Calculated properties

crystal	space group	system	theory	result
ZrAuZn	No. 187	197Au nuclear gamma resonance (NGR) spectrum	r2SCAN	Au Mössbauer ΔEQ 2.78 mm/s; Vzz at the Au nucleus 26.3 ×10²¹ V/m²; ηQ(Au) 0.00
Zr4NiAu	No. 124	197Au nuclear gamma resonance (NGR) spectrum	r2SCAN	Au Mössbauer ΔEQ -0.26 mm/s; Vzz at the Au nucleus -2.44 ×10²¹ V/m²; ηQ(Au) 0.00
NiIr2Zn3	Cmmm	193Ir Mössbauer spectrum	r2SCAN	Ir Mössbauer ΔEQ 0.11 mm/s
RbAu(IO3)4	C2	197Au Mössbauer spectrum	r2SCAN	Au Mössbauer ΔEQ 1.43 mm/s; Vzz at the Au nucleus 13.4 ×10²¹ V/m²; ηQ(Au) 0.18
CoIrPd	No. 59	193Ir nuclear gamma resonance (NGR) spectrum	r2SCAN	Ir Mössbauer ΔEQ 0.90 mm/s; Vzz at the Ir nucleus 5.84 ×10²¹ V/m²; ηQ(Ir) 0.01
Ba2AuZn6Ga	No. 12	197Au nuclear gamma resonance (NGR) spectrum	r2SCAN	Au Mössbauer ΔEQ 1.00 mm/s; Vzz at the Au nucleus 8.51 ×10²¹ V/m²; ηQ(Au) 0.83
Rb3Au3Sb2	R-3m	197Au Mössbauer spectrum	r2SCAN+rVV10	Au Mössbauer ΔEQ -4.62 mm/s; Vzz at the Au nucleus -43.3 ×10²¹ V/m²; ηQ(Au) 0.20
BiAuTe	P3m1	197Au Mössbauer spectrum	r2SCAN+rVV10	Au Mössbauer ΔEQ 0.08 mm/s; Vzz at the Au nucleus 0.75 ×10²¹ V/m²; ηQ(Au) 0.00
Cu2AuSiS4	No. 121	197Au nuclear gamma resonance (NGR) spectrum	r2SCAN	Au Mössbauer ΔEQ 1.08 mm/s; Vzz at the Au nucleus 10.2 ×10²¹ V/m²; ηQ(Au) 0.00
ZrPd3Au3	No. 176	197Au nuclear gamma resonance (NGR) spectrum	r2SCAN	Au Mössbauer ΔEQ -1.00 mm/s; Vzz at the Au nucleus -9.16 ×10²¹ V/m²; ηQ(Au) 0.40
Ni2AuGa2	P4/mbm	197Au Mössbauer spectrum	r2SCAN	Au Mössbauer ΔEQ 0.50 mm/s; Vzz at the Au nucleus 4.68 ×10²¹ V/m²; ηQ(Au) 0.00
Hf2Co2Ir2GaAl	P-4m2	193Ir Mössbauer spectrum	r2SCAN	Ir Mössbauer ΔEQ 0.23 mm/s; Vzz at the Ir nucleus 1.50 ×10²¹ V/m²; ηQ(Ir) 0.08
La4Ag3Au	No. 6	197Au nuclear gamma resonance (NGR) spectrum	r2SCAN	Au Mössbauer ΔEQ -1.74 mm/s; Vzz at the Au nucleus -15.9 ×10²¹ V/m²; ηQ(Au) 0.45
LaAuZn2Al	Imm2	197Au Mössbauer spectrum	r2SCAN	Au Mössbauer ΔEQ 0.79 mm/s; Vzz at the Au nucleus 7.27 ×10²¹ V/m²; ηQ(Au) 0.35
YAuZn4	No. 63	197Au nuclear gamma resonance (NGR) spectrum	r2SCAN	Au Mössbauer ΔEQ -1.99 mm/s; Vzz at the Au nucleus -18.3 ×10²¹ V/m²; ηQ(Au) 0.39
Ti3Ir2In3	P-62m	193Ir Mössbauer spectrum	r2SCAN	Ir Mössbauer ΔEQ 1.70 mm/s; Vzz at the Ir nucleus 11.0 ×10²¹ V/m²; ηQ(Ir) 0.00
Fr2Au2S3	C2/c	197Au Mössbauer spectrum	r2SCAN+rVV10	Au Mössbauer ΔEQ -6.13 mm/s; Vzz at the Au nucleus -57.7 ×10²¹ V/m²; ηQ(Au) 0.10
CaTiNbIr2	No. 119	193Ir nuclear gamma resonance (NGR) spectrum	r2SCAN	Ir Mössbauer ΔEQ -3.95 mm/s; Vzz at the Ir nucleus -25.5 ×10²¹ V/m²; ηQ(Ir) 0.13
La4AuAsS2	No. 10	197Au nuclear gamma resonance (NGR) spectrum	r2SCAN+rVV10	Au Mössbauer ΔEQ -1.41 mm/s; Vzz at the Au nucleus -13.1 ×10²¹ V/m²; ηQ(Au) 0.33
Sc2NiAuC	No. 123	197Au nuclear gamma resonance (NGR) spectrum	r2SCAN	Au Mössbauer ΔEQ -0.80 mm/s; Vzz at the Au nucleus -7.54 ×10²¹ V/m²; ηQ(Au) 0.00
YHf2Ir2	No. 139	193Ir nuclear gamma resonance (NGR) spectrum	r2SCAN	Ir Mössbauer ΔEQ -2.27 mm/s; Vzz at the Ir nucleus -14.7 ×10²¹ V/m²; ηQ(Ir) 0.00
La3IrNSe	No. 11	193Ir nuclear gamma resonance (NGR) spectrum	r2SCAN+rVV10	Ir Mössbauer ΔEQ -2.84 mm/s; Vzz at the Ir nucleus -18.3 ×10²¹ V/m²; ηQ(Ir) 0.19
Sr2IrPd3Ga4	No. 115	193Ir nuclear gamma resonance (NGR) spectrum	r2SCAN	Ir Mössbauer ΔEQ 1.85 mm/s; Vzz at the Ir nucleus 12.0 ×10²¹ V/m²; ηQ(Ir) 0.00
Ir2PdZn8	Cmmm	193Ir Mössbauer spectrum	r2SCAN	Ir Mössbauer ΔEQ 1.33 mm/s; Vzz at the Ir nucleus 7.47 ×10²¹ V/m²; ηQ(Ir) 0.99
TiAuGa	No. 194	197Au nuclear gamma resonance (NGR) spectrum	r2SCAN	Au Mössbauer ΔEQ 1.84 mm/s; Vzz at the Au nucleus 17.3 ×10²¹ V/m²; ηQ(Au) 0.00
Mg6Rh5Au	No. 65	197Au nuclear gamma resonance (NGR) spectrum	r2SCAN	Au Mössbauer ΔEQ -0.32 mm/s; Vzz at the Au nucleus -2.82 ×10²¹ V/m²; ηQ(Au) 0.69
AuNb2Se4	P3m1	197Au Mössbauer spectrum	r2SCAN+rVV10	Au Mössbauer ΔEQ -1.88 mm/s; Vzz at the Au nucleus -17.8 ×10²¹ V/m²; ηQ(Au) 0.00
Pd5IrSe12	C2/m	193Ir Mössbauer spectrum	r2SCAN+rVV10	Ir Mössbauer ΔEQ 1.84 mm/s; Vzz at the Ir nucleus 11.9 ×10²¹ V/m²; ηQ(Ir) 0.01
TlAg2IrCl6	R-3	193Ir Mössbauer spectrum	r2SCAN+rVV10	Ir Mössbauer ΔEQ 0.00 mm/s; Vzz at the Ir nucleus 0.021 ×10²¹ V/m²; ηQ(Ir) 0.00
Ce2Ir2Pb	No. 127	193Ir nuclear gamma resonance (NGR) spectrum	r2SCAN	Ir Mössbauer ΔEQ 4.21 mm/s; Vzz at the Ir nucleus 26.8 ×10²¹ V/m²; ηQ(Ir) 0.34
Ir2B3	No. 194	193Ir nuclear gamma resonance (NGR) spectrum	r2SCAN	Ir Mössbauer ΔEQ -6.36 mm/s; Vzz at the Ir nucleus -41.2 ×10²¹ V/m²; ηQ(Ir) 0.00
BaAuSn4	No. 63	197Au nuclear gamma resonance (NGR) spectrum	r2SCAN	Au Mössbauer ΔEQ -0.63 mm/s; Vzz at the Au nucleus -5.81 ×10²¹ V/m²; ηQ(Au) 0.33